Simulation summary

Q: What does LAK on r2SCAN geometries give for an O atom (bonded to 2 In and 2 Zn; 3.00 Å from the defect) at an O vacancy holding two H (charge 0; as two H on metals; the missing O was bonded to 2 In and 2 Zn; nearest metals Zn at 1.9 Å, In at 2.2 Å, In at 2.5 Å, Zn at 2.7 Å and Zn at 3.6 Å) in amorphous In-Zn oxide (In:Zn = 1:5) (remark: such values missed their lab check; a learned potential made the glass)?
A: The ¹⁷O quadrupole coupling constant (C_Q) is 2.49 MHz.

Task: estimate the r2SCAN with semicore states result for an In atom (bonded to 5 O at 2.03 to 2.28 Å) in amorphous In-Ga-Zn oxide (In:Ga:Zn = 3:2:1) (defect-free, quenched sample 8) (remark: such values missed their lab check, which had only other elements; a learned potential made the glass).
Answer: ¹¹⁵In NQCC (C_Q) 272 MHz

Q: What does rev-vdW-DF2 give for an ordered monolayer of the silanetriol C10H7F17O3Si (O-H* + R-Si(OH)3 → O-Si(OH)2R* + H2O, R = 1H,1H,2H,2H-perfluorodecyl) on α-quartz SiO2(10-10) with 7.6 vicinal silanols per nm² (2.55 molecules per square nanometre, with 2 in the computational cell) (remark: this kind of calculation missed its lab check; such changes were mostly too negative; the silanes aren't cross-linked)?
A: The ΔΦ (vacuum level shift, no band bending) is 0.21 eV.

Task: estimate the PBEsol on HSE06 geometries result for Ag on Zr's site in monoclinic ZrO2 (space group P21/c) (charge +2, spin 1/2, about C1 symmetry, nucleus: O with 1 Ag at 2.06 Å and 3 Zr at 2.19 to 2.38 Å, 2.72 Å from the atom with the most spin) (remark: a lower, rearranged state exists).
Answer: ¹⁷O hyperfine coupling (Axx + Ayy + Azz)/3 -1.82 MHz, A_dip(¹⁷O) (A∥ = A_iso + 2A_dip) -4.91 MHz, nuclear quadrupole coupling constant of ¹⁷O -7.08 MHz and spin density integrated over the atom's Voronoi cell 0.030 electrons

Task: estimate the r2SCAN result for a free-standing 0.78 nm thick (110) film of TaN (space group Fm-3m) (5-atomic-layer-thick film) (remark: not checked against measurements; magnetic here, unlike the bulk, perhaps spuriously).
Answer: energy per atom relative to the bulk crystal at 0 K 0.326 eV/atom and surface excess energy based on nominal area at 0 K 1.91 J/m^2

Task: estimate the r2SCAN result for interstitial H near the interface of SiO2 on relaxed Si0.25Ge0.75(001) (0.6 Å from interface 2 inside Si0.25Ge0.75, charge-dependent bonding: 2 Si at +1, 1 Si at -1) (remark: one site in one model; shallow levels aren't counted; its rebonding leaves an atom further out short of a bond).
Answer: lowest-energy charge state with the Fermi level at the Si0.25Ge0.75 valence band edge 1 e and stable defect charge state at EF = EC of Si0.25Ge0.75 -1 e

Q: What does RPBE//rev-vdW-DF2 give for cyclo-CCHCHCHCHCH adsorbed on the Al/Ru-terminated RuAl(110) surface (remark: the same calculation in rev-vdW-DF2 missed its lab check)?
A: The formation energy with CH4(g) and H2(g) as reference states is 7.73 eV.

Q: What does rev-vdW-DF2 on r2SCAN+rVV10 geometries give for the reaction Ge-Se + HF → Ge-F + H-Se of one molecule with one Ge-Se bond in amorphous GeSe2 network (one bond selected for low E_product, r = 2.4 Å, θ(Ge–Se–Ge) = 79°, nearest neighbors of attacked Ge: 4 Se, of leaving Se: 2 Ge) (remark: not checked against measurements; a learned potential made the glass)?
A: The ΔE(free molecule + empty glass → pre-reaction complex) is -0.34 eV.

Task: estimate the PBEsol on HSE06 geometries result for substitutional yttrium on the hafnium site next to a lithium interstitial in monoclinic HfO2 (charge +1, spin 1/2, about C1 symmetry, nucleus: Hf with 7 O at 2.03 to 2.23 Å, 2.23 Å from the atom with the most spin) (remark: a lower, rearranged state exists; the isotropic part lacks core polarization).
Answer: isotropic component of the ¹⁷⁷Hf hyperfine tensor -9.86 MHz and ¹⁷⁷Hf dipolar HFC A_dip (A∥ = A_iso + 2A_dip) -0.33 MHz

Task: estimate the HSE06-D3(BJ) on r2SCAN+rVV10 geometries result for an isolated H2O molecule on unsupported graphene perforated by a one-ring, six-atom pore (remark: r2SCAN+rVV10 missed its lab check on the few such cases measured; the molecule can also react with the sheet).
Answer: ΔE_ads in the physisorption well (negative when bound) -0.211 eV

Task: estimate the harmonic transition-state theory on RPBE//rev-vdW-DF2 result for the reaction CH3OH* → CH3O* + H* on Ru(10-15) precovered with 8.9 CO per nm² (1.35 nm² cell) (remark: the layer rearranges into a higher form than its reference, and a lower one may exist; the search may have missed a lower arrangement of the layer; any barrier to entering the layer is left out).
Answer: log10 of the reactive sticking coefficient at 300 °C, neglecting site blocking by the layer -10.8

Q: What does r2SCAN on HSE06 geometries give for substitutional scandium on the silicon site in beta-SiC (3C polytype, charge 0, spin 1/2, about C3v symmetry, nucleus: Si with 4 C at 1.88 Å, 4.53 Å from the atom with the most spin, mean of 3 alike)?
A: The spin density integrated over the atom's Voronoi cell is 0.008 electrons.

Q: What does r2SCAN give for an In vacancy near the interface of Al2O3 on In-terminated InP(001) (distance into InP from interface 1 of 6.5 Å, interface 1 being the upper (001) face of InP with cation termination, against Al2O3, neighbours 4 P) (remark: one site in one model; the defect moves or rebonds away from this site; not converged with the cell's size; the same calculation in HSE06 missed its lab check)?
A: The Hubbard U of the defect level, U_eff, with q = 0 as the middle charge state is 0.12 eV.

Q: What does r2SCAN-D4/SMD//B3LYP-D4 give for the aqueous cleavage of the Zn-O bond of Zn(OH)(H2O)2-OZn(OH)(H2O)2 (a cluster model of an oxide of In, Ga, Zn or Sn, such as IGZO or ITO) by NH2OH (by its O) (3 further explicit waters, etchant at 1 mol/L, a path on which the metal first binds the new group) (remark: this method missed its lab check; includes the metal's uptake of water; the metal may hold too few waters; forms with a further bridge, which can be much lower, were left out)?
A: The free energy of the second transition state (Zn–O bond breaking) relative to the isolated reactants at 25 °C is 6.6 kJ/mol and the Gibbs free energy of the product complex relative to the separated reactants at 25 °C is -5.6 kJ/mol.

Q: What does r2SCAN give for H trapped at a vacancy of Si in CoSi2 (space group Fm-3m) (hydrogen with 1 Si and 2 Co in its coordination shell) (remark: not checked against measurements)?
A: The Eb of interstitial H to the vacancy (no ZPE, Eb > 0 for attraction) is 0.92 eV and the binding energy Eb between the vacancy and the H interstitial (zero-point vibrations included, positive if binding is favourable) is 0.96 eV.

Q: What does r2SCAN+rVV10 give for a shorted capacitor of polar (Pca21) Hf0.5Zr0.5O2 (001) between W(110) electrodes (8 cation planes thick, ordered alloy, bcc W strained to fit the film, abrupt single-domain model, polarization counted from cubic fluorite, with Sr in place of all the outermost cations and 1 O removed for each outermost cation at its top interface) (remark: not checked against measurements)?
A: The change in mean electron barrier of both interfaces on polarization reversal (Pup − P_down) is 0.67 eV and the top-electrode bias that makes the up and down polarization states degenerate, to first order is 0.12 V.

Task: estimate the r2SCAN+rVV10 result for magnesium- and silicon-codoped wurtzite AlN, with 16.7% and 16.7% of cation sites occupied, respectively ((0001) growth plane, -2% biaxial strain, disorder represented by a single quasi-random Al32Mg8Si8N48 supercell) (remark: the same calculation in HSE06 missed its lab check).
Answer: computed band-gap energy (counting any defect levels) 3.61 eV

Task: estimate the r2SCAN+rVV10 on rescaled PBEsol geometries result for a kink in the A step (close-packed, with a square microfacet) on the (111) surface of Al (space group Fm-3m) (modeled as a stepped and kinked (15 13 23) surface, not reconstructed, inter-kink distance = 12.8 Å, terrace width = 9.3 Å) (remark: this method missed its lab check; not converged with the slab's thickness or the k-mesh).
Answer: kink energy 77 meV, estimated mean kink–kink distance for noninteracting thermal kinks at T = 25 °C 3.1 nm, estimated mean kink–kink distance for noninteracting thermal kinks at T = 200 °C 1.2 nm and estimated mean kink–kink distance for noninteracting thermal kinks at T = 400 °C 0.82 nm

Q: What does r2SCAN give for an N dangling bond (backed by two Si) with added H near the interface of Si3N4 on the polar faces of GaN (2.7 Å into the amorphous Si3N4 from interface 1, the Ga face, (0001), of GaN against Si3N4) (remark: one site in one model; a lower structure may be missing; not checked against measurements)?
A: The defect passivation energy with a reservoir of H2 molecules and a mid-gap Fermi level in GaN (negative for an exothermic reaction) is -1.94 eV.

Q: What does a mean-field microkinetic model on optB88-vdW//rev-vdW-DF2 (worse than guessing on published processes) give for thermal ALD of iridium films on Ir(111) from IrH(CO)4, with HCOOH as the second reactant (doses: 10 Pa for 2 s then 100 Pa for 10 s, with 5 s purges) (remark: this model missed its lab check; the model has no sink for the precursor's carbon, so any that stays limits growth; unlimited, CVD-like growth from an endless supply of gas)?
A: The net growth per cycle of iridium at a deposition temperature of 100 °C is 6.8 atoms/nm².

Task: estimate the B3LYP-D4/C-PCM result for the cleavage of the Ti–O bond by aqueous F⁻ in the Ti(OH)3-OTi(OH)3 cluster model of TiO2 (plus 6 explicit H2O, etchant conc. 1 M, route beginning with attachment of the incoming group to the metal) (remark: this method missed its lab check; the metal has fewer neighbors than in many solids, so may react far more easily than its film; the metal may hold too few waters; ωB97M-V's barriers on metals are below measured ones; forms with a further bridge, which can be much lower, were left out).
Answer: free-energy increase ΔG at 25 °C between the two states identified by ωB97M-V as setting the barrier 51.5 kJ/mol

Task: estimate the r2SCAN-D4//ωB97X-D3(BJ) result for the gas-phase dissociative ionization e⁻ + NbPhCl4 → NbCl4 + Ph⁺ + 2 e⁻ (remark: not checked against measurements).
Answer: thermochemical threshold at 0 K 10.33 eV

Task: estimate the LAK on r2SCAN geometries result for an In atom (bonded to 5 O; 3.82 Å from the defect) at an O vacancy (charge +2; the missing O was bonded to 2 Ga and 1 Zn; nearest metals Zn at 2.1 Å, Ga at 2.3 Å, Ga at 2.9 Å, Ga at 3.0 Å and Zn at 3.7 Å) in amorphous In-Ga-Zn-O (In:Ga:Zn = 1:2:1) (remark: such values missed their lab check, which had only other elements; a learned potential made the glass).
Answer: ¹¹⁵In NQCC (C_Q) 95 MHz

Task: estimate the PBEsol on r2SCAN geometries result for an extra Co atom in ordinary-density amorphous SiO2 built by bond switching (q = -1 e, Fermi level in mid-gap, arithmetic mean over the global-minimum sites of the cells) (remark: not checked against measurements; the glass is a bond-switching model).
Answer: dissolution energy relative to bulk Co 5.64 eV and formation energy with μ_Co set to the energy of an isolated Co atom -0.18 eV

Task: estimate the harmonic transition-state theory on RPBE//rev-vdW-DF2 result for the reaction AlH3(N(CH3)3)* → AlH2(N(CH3)3)* + H* on Al-terminated θ-CuAl2(001) precovered with 2.2 Me-amd per nm² (1.83 nm² cell, Me-amd: N,N'-dimethylacetamidinate) (remark: the layer has a lower arrangement that the search missed; the layer rearranges into a higher form than its reference, and a lower one may exist; may be too fast, as any rise to the separated fragments isn't counted).
Answer: log10 of the reactive sticking coefficient at 300 °C, neglecting site blocking by the layer -14.2

Q: What does PBEsol give for the Pt_4 cluster on W(110) with a 1/2 ML (2×1) O overlayer in threefold hollows (putative global minimum, unreacted with the surface) (remark: the same calculation in r2SCAN+rVV10 missed its lab check; a larger cell may hold a lower, longer shape; rests on an intact structure that is metastable against reacting with the surface; the program warned about an electronic state)?
A: The per-atom atomisation energy of the adsorbed cluster into gas-phase atoms, leaving the clean slab is 5.75 eV.

Task: estimate the HSE06 result for substitutional nitrogen on the oxygen site next to an oxygen-site vacancy in rutile GeO2 (space group P42/mnm) (charge 0, spin 1/2, about C2v symmetry, nucleus: N with 3 Ge at 1.80 to 1.88 Å, part of the defect, 4.37 Å from the atom with the most spin) (remark: this charge is never the stable one).
Answer: ¹⁴N isotropic hyperfine coupling constant 46.1 MHz, axial part b of the ¹⁴N hyperfine interaction (A∥ = a_iso + 2b) 3.49 MHz, ¹⁴N nuclear quadrupole coupling constant -5.38 MHz, electric field gradient asymmetry parameter 0.09, spin density integrated over the atom's Voronoi cell 0.075 electrons and local s-channel spin population (PAW-sphere projection) 0.015 electrons

Task: estimate the r2SCAN on HSE06 geometries result for substitutional silicon on the aluminum site in θ-Al2O3 (q = 0, S = 1/2, 4-fold coordinated Al site with a mean O–Al distance of 1.77 Å, approximate C1 symmetry) (remark: this charge is never the stable one).
Answer: total aluminum spin population 0.22 electrons, total oxygen spin population 0.41 electrons and total silicon spin population 0.37 electrons

Task: estimate the r2SCAN result for Hf on Ir's site in amorphous Ir45Ta55 (mean over sites) (remark: not checked against measurements; a learned potential made the glass; only 1 site gave a value; sites were chosen for an easy hop of the host's atom).
Answer: solute–vacancy binding energy for an adjacent Ir vacancy (positive = attraction) -0.03 eV

Task: estimate the DD-r2SCAN result for interstitial oxygen in ordered Hf0.5Zr0.5O2 (space group Pc) (spin state with total moment 1 μB for defect charge +1 and 0 μB for defect charge 0) (remark: one charge is never the lowest (negative U); such values missed their lab check).
Answer: Franck–Condon shift dFC in charge state +1, from the geometry of charge state 0 1.11 eV, Huang–Rhys factor in charge state +1, starting from the geometry of charge state 0 28, effective phonon energy ħΩ in charge state +1, along the +1/0 configuration coordinate 34 meV, Franck–Condon shift dFC in charge state 0, from the geometry of charge state +1 1.37 eV, Huang–Rhys factor in charge state 0, starting from the geometry of charge state +1 34 and effective phonon energy ħΩ in charge state 0, along the +1/0 configuration coordinate 35 meV

Task: estimate the PBE0-D3(BJ) on r2SCAN+rVV10 geometries result for the reaction Ge-S + HCl → Ge-Cl + H-S of one molecule with one Ge-S bond in amorphous GeS2 (at one 2.14 Å bond picked for a low product, with the attacked Ge bonded to 3 S, and the leaving S to 2 Ge at an angle of 104° to the bond) (remark: the same calculation in r2SCAN+rVV10 missed its lab check on reaction energies; a learned potential made the glass; the molecule splits at another bond first; the attacked bond doesn't fully break).
Answer: energy of reaction from the separated gas molecule and glass, negative when energetically favored -0.89 eV

Q: What does RPBE give for Cu diffusion along the coincidence interface of Ru(0001) with Ti(0001) (16:13 interface supercell, azimuthal rotation 13.9°, misfit strain of 2.2% and 2.2% taken up by Ti) (remark: the same calculation in r2SCAN missed its lab check; an idealized interface)?
A: The energy of Cu in the substitutional position above its ground-state configuration there is 0.00 eV.